Computed values

According to DD-PBE0 on HSE06 geometries, As_Al in AlN (charge -1, spin 1/2, about Cs symmetry, nucleus: Al with 4 N at 1.87 to 1.88 Å, 3.2 Å from the atom with the most spin, mean of 2 alike) (remark: this charge is never the stable one; the isotropic part lacks core polarization) has an a_iso(²⁷Al) of 5.37 MHz and a b(²⁷Al) = (A_∥ − A_iso)/2 of 0.59 MHz.
At the r²SCAN level, a Zn atom (bonded to 5 O at 1.93 to 2.27 Å) in underdense amorphous InGaZnO4 of density 5.53 g/cm³ (defect-free, quenched sample 8) (remark: such values missed their lab check; a learned potential made the glass) shows a ⁶⁷Zn quadrupole coupling C_Q (eQV_zz/h) of -15.2 MHz and an asymmetry parameter η of the electric field gradient tensor of 0.55.